Computed values

Mg at an interstitial site in GaInZnO4 (No. 160) (ordered approximant, net defect charge +2 e, 1×10²⁶ defects/m³, e-ph scattering omitted) was studied in HSE06 (partly with r2SCAN force constants) + T-matrix and Boltzmann transport (remark: the same calculation in r2SCAN missed its lab check on dopants that give free carriers; the defect's scattering is probably a little low; the real, disordered material conducts heat much less well), where its average phonon-defect scattering rate at 0.5 THz due to force-constant changes only equals 0.027 ns⁻¹, its average phonon-defect scattering rate at 1 THz due to force-constant changes only equals 0.44 ns⁻¹, its average phonon-defect scattering rate at 1.5 THz due to force-constant changes only equals 3.1 ns⁻¹ and its average phonon-defect scattering rate at 2 THz due to force-constant changes only equals 9.3 ns⁻¹.
A Zn atom (bonded to 4 O; 3.00 Å from the defect) at an O vacancy with one H 2.2 Å away (charge -1; as H on metal; the missing O was bonded to 1 In and 2 Ga; the metals nearest to the vacant site are Ga at 1.0 Å, Ga at 1.8 Å, In at 2.7 Å, In at 3.0 Å and Zn at 3.4 Å) in amorphous In-Ga-Zn oxide (In:Ga:Zn = 2:1:1) was studied in LAK on r2SCAN geometries (remark: such values missed their lab check; a learned potential made the glass; metals trap two of the electrons, and in HSE06 such forms are almost never as stable as charge +1), where its ⁶⁷Zn quadrupolar coupling constant C_Q equals -13.7 MHz.
Within r²SCAN, a Zn atom (bonded to 4 O; 3.70 Å from the defect) at an O vacancy (charge 0; the missing O was bonded to 1 Ga and 3 Zn; nearest metals Ga at 1.4 Å, Zn at 1.7 Å, Zn at 1.7 Å, Zn at 2.3 Å and Zn at 3.3 Å) in amorphous mixed oxide of indium, gallium and zinc in the atomic proportions 1:1:2 (remark: not checked against measurements; a learned potential made the glass; with the core hole its sign may differ) is found to have an initial-state zinc 1s core-electron binding energy minus its mean value in the film without defects of -0.01 eV and an initial-state contribution to the Zn 1s binding energy shift, referenced to the same atom with no defect present of -0.02 eV.
the first transition state in the aqueous cleavage of the Si-H bond of Si-H on the dimer of a nine-atom cage cut from Si(100) and capped with H (a cluster model of silicon) by water (helped by NH3) (3 further explicit waters, etchant at 1 mol/L, associative path; at this point: Si-O forms and H transfer) was studied in ωB97M-V/SMD//B3LYP-D4, where its Wiberg bond order between the central Si and the leaving H equals 0.92, its intrinsic atomic orbital partial charge on the central silicon atom equals 0.23 e, its net atomic charge of the leaving H from IAO population analysis equals -0.11 e and its Wiberg bond order (WBO) of the forming silicon–oxygen bond equals 0.18.
An N atom (in a molecule with no bond to the surface; bonded to 2 C and Sn; accepting an H bond from N; one of 4 alike) of intact adsorbed Sn(NMe2)4 on β-Si3N4(0001) with 6.0 NH2 and 6.0 NH per nm² (coverage 0.67 per nm²) was studied in HSE06 ΔSCF on r2SCAN+rVV10 geometries (remark: not checked against measurements), where its shift in N 1s binding energy from that of N bonded to 2 C and Sn in tetrakis(dimethylamido)tin(IV) vapour equals -0.47 eV.
Within r²SCAN, SiGe (F-43m) at a substitutional N doping level of 2.2×10²⁰ cm⁻³ (Ge-site dopant fraction x = 0.926%) (ordered alloy, periodic array of neutral dopants, at the undoped r2SCAN lattice, a competing form, site symmetry -43m) (remark: not checked against measurements) is found to have a total-energy difference from the preferred dopant configuration with site point group 3m of 0.42 eV, a mean N nearest-neighbour bond length of 2.038 Å and a N off-center displacement of 0.00 Å.
Within HSE06, In on Hf's site next to interstitial Li in monoclinic HfO2 (P21/c) (charge -1, spin 1/2, about C1 symmetry, nucleus: O with 4 Hf at 2.14 to 2.24 Å, 3.84 Å from the atom with the most spin) (remark: this charge is never the stable one) is found to have a ¹⁷O Fermi contact term of -2.30 MHz, an axial component of the ¹⁷O hyperfine tensor, (A∥ − A_iso)/2 of -3.39 MHz, a ¹⁷O quadrupolar coupling constant CQ of -0.77 MHz, a η of 0.22, a spin-up minus spin-down electron count in the atom's Voronoi cell of 0.042 electrons and a p-projected spin magnetization within the atom's PAW sphere of 0.011 electrons.
Within rev-vdW-DF2, acac transfer from adsorbed Al(acac)(CH3) to the Al/Ru-terminated RuAl(110) surface to leave adsorbed Al(CH3) (acac: acetylacetonate) (remark: DFT didn't follow the whole path) is found to have an Al-O bond length in the transition state (breaking bond) of 2.35 Å, a ν_imag of the transition state (magnitude, slab frozen) of 141 1/cm, a net QTAIM charge on the adsorbate in the transition state of -0.50 e and a ZPVE correction to the forward barrier height of 0.00 eV.
Within rev-vdW-DF2, 3-atom Mn cluster on α-SiO2(101) (cristobalite) with a surface F density of 4.9 nm⁻² (lowest total energy among the structures sampled, no cluster-surface reaction) (remark: the same calculation in r2SCAN+rVV10 missed its lab check; rests on an intact structure that is metastable against reacting with the surface) is found to have a single-atom removal energy, referenced to an isolated adatom on the surface of 1.71 eV.
Within HSE06, a Si vacancy with added 4 H near the interface of pseudomorphic Si0.75Ge0.25 on Si(001) (distance from interface 1 into the Si0.75Ge0.25: 3.4 Å) (remark: one site in one model) is found to have a net magnetic moment (spin only) in charge state 0 of 0.00 Bohr magnetons.
An In atom (with a share of the trapped electrons; neighbours O at 2.05, 2.17, 2.19 and 2.40 Å; nearest metal In at 2.94 Å; 1.55 Å from the defect) at an O vacancy (charge 0; the missing O was bonded to 2 In and 1 Zn; nearest metals In at 1.5 Å, In at 1.9 Å, Zn at 2.1 Å, Zn at 3.6 Å and In at 3.6 Å) in indium zinc oxide (amorphous, 2 In per 1 Zn) was studied in LAK on r2SCAN geometries (remark: such values missed their lab check, which had only other elements; a learned potential made the glass; includes a lasting rearrangement of the glass), where its indium-115 quadrupolar coupling C_Q equals -214 MHz and its quadrupole asymmetry parameter η equals 0.23.
Within r2SCAN+rVV10//rev-vdW-DF2, the reaction SiH3N(CH3)2* → N(CH3)2* + SiH3* on Si-terminated NbSi2(10-12) precovered with 13.7 Si per nm² (1.53 nm² cell) (remark: not checked against measurements; the surface itself rearranges; the layer rearranges into a higher form than its reference, and a lower one may exist; the layer has a lower arrangement that the search missed) is found to have a ΔrE for separately adsorbed species of -0.57 eV.
Within r²SCAN, Na on Ga's site in wurtzite GaN (P63mc) (charge 0, Cs but nearly C3v symmetry) is found to have a mean separation of the defect's sodium atom from 4 neighbouring nitrogen atoms of 2.206 Å and a total spin magnetic moment of 2 Bohr magnetons.
Within harmonic transition-state theory on rev-vdW-DF2, the reaction Ti(N(CH3)2)3(Cp)* → Ti(cyclo[CCHCHCHCH])(N(CH3)2)3* + H* on Si-terminated C54-TiSi2(111) precovered with 2.8 (Cp) per nm² (surface cell area 1.82 nm²) (remark: this method missed its lab check on clean surfaces' barriers; may be too fast, as any rise to the separated fragments isn't counted) is found to have a log₁₀ of the forward rate constant kf (s⁻¹) at 200 °C of -7.1, a log₁₀ of the forward rate constant kf (s⁻¹) at 300 °C of -4.1, a log₁₀ of the forward rate constant kf (s⁻¹) at 400 °C of -2.0 and a log10 of the reactive uptake coefficient at 300 °C, excluding site blocking by the layer of -16.6.
near-interface H interstitial in Si3N4/Si(111) (2.4 Å deep in the Si from interface 2, bonds to 1 Si at charge +1 vs. 1 Si at charge -1) was studied in HSE06 (remark: one site in one model; one charge is only metastable; this method missed its lab check; includes rebonding), where its mass-weighted structural difference between the equilibrium geometries in charge states +1 and -1 equals 6.4 amu^½ Å.
The Ti–Sc complex (Ti_Al–Sc_Al) in AlN (charge -1, spin 1, about Cs symmetry, nucleus: N with 2 Al at 1.81 Å, 1 Ti at 2.03 Å and 1 Sc at 2.05 Å, 2.03 Å from the atom with the most spin) was studied in DD-PBE0 on HSE06 geometries, where its a_iso(¹⁴N) equals -3.18 MHz, its ¹⁴N dipolar HFCC A_dip (A∥ = A_iso + 2A_dip) equals -0.67 MHz, its ¹⁴N nuclear quadrupole coupling constant equals 0.78 MHz and its spin-up minus spin-down electron count in the atom's Voronoi cell equals 0.049 electrons.
Within PBEsol on HSE06 geometries, the Ga–C complex (Ga_Zr–C_O) in baddeleyite (ZrO2) (charge 0, spin 1/2, on the O site with 3 Zr at a mean 2.09 Å, about C1 symmetry, nucleus: O with 3 Zr at 2.10 to 2.19 Å, 2.77 Å from the atom with the most spin) (remark: this charge is never the stable one) is found to have a ¹⁷O Fermi contact term of -10.6 MHz, an axial component of the ¹⁷O hyperfine tensor, (A∥ − A_iso)/2 of -6.23 MHz, a ¹⁷O quadrupolar coupling constant CQ of 0.36 MHz and a spin-up minus spin-down electron count in the atom's Voronoi cell of 0.043 electrons.
dissociation of adsorbed SiF3N(CH3)2 into adsorbed SiF2N(CH3)2 and an adsorbed F atom on Si-terminated PtSi(011) (axes b < a < c) was studied in harmonic transition-state theory on optB88-vdW//rev-vdW-DF2 (remark: the same calculation in rev-vdW-DF2 missed its lab check on barriers), where its log10 of the reactive sticking coefficient at 300 °C equals -2.6.
Within r²SCAN, a Ga atom (bonded to 4 O; 3.47 Å from the defect) at an O vacancy (charge 0; the missing O was bonded to 4 In; nearest metals In at 2.0 Å, In at 2.1 Å, In at 2.2 Å, In at 2.6 Å and Ga at 3.5 Å) in amorphous mixed oxide of indium, gallium and zinc in the atomic proportions 3:1:2 (remark: such values missed their lab check; a learned potential made the glass; includes a lasting rearrangement of the glass) is found to have a ⁷¹Ga quadrupole coupling C_Q (eQV_zz/h) of 16.3 MHz and a quadrupole asymmetry parameter η of 0.68.
Within r2SCAN with HSE06 band edges, P at an interstitial site in AlAs (growth conditions chosen to minimise the dopant's formation energy, P chemical potential -0.24 eV referenced to the element) (remark: a lower state may be missing; not checked against measurements) is found to have an E_form at the VBM (q = +2) of 2.59 eV.
Within r2SCAN ΔSCF, an O atom (bonded to 3 W at 2.01 to 2.19 Å; 3.2 Å from the defect's centre; 1.1 Å outside the electrode's outer plane) at La on Hf's site (2.7 Å into the monoclinic HfO2(010) from the electrode's outer plane) in a stack of m-HfO2(010) between two W(110) contacts (5.6 extra O/nm²) (remark: atoms' shifts narrowly missed their lab check; one small model of the interface; includes a wider rearrangement of the stack; atoms move off their sites; the shift's zero is unsure by a few tenths of an eV) is found to have a ΔEB(O 1s) with respect to the mean EB 3 to 5.5 Å from the metal in monoclinic HfO2(010) without the defect of -0.48 eV.
Within TASK, a Si vacancy near the interface of Si4O5N2 on Si(001) (1.0 Å into the Si from interface 1) (remark: one site in one model; one charge is only metastable; a nearby site is lower; a lower state of another sort isn't counted; the same calculation in HSE06 missed its lab check) is found to have a thermodynamic transition level ε(0/-1) relative to the Si valence band maximum of 1.15 eV and a thermodynamic transition level ε(-1/-2) relative to the Si valence band maximum of 1.24 eV.
Ir at the Zn position in ZnO (μ_tot(q = +3) = 0 μB, μ_tot(q = +2) = 1 μB) was studied in DD-r2SCAN, where its generalised configuration coordinate offset ΔQ between the +3 and +2 charge states equals 3.28 amu^½ Å and its largest single-atom relaxation between charge states +3 and +2 equals 0.21 Å.
A neutral N atom on As's site in clean AlAs(110) (1.36 nm² cell) was studied in r2SCAN+rVV10, where its net Bader charge on the N atom in the outermost atomic layer equals -2.41 e, its q(N) from Bader partitioning, layer 2 equals -2.50 e, its net atomic charge of N from Bader analysis, third layer equals -2.47 e, its Bader charge of the N atom in the fourth atomic layer equals -2.47 e and its q_Bader(N), sixth atomic layer equals -2.46 e.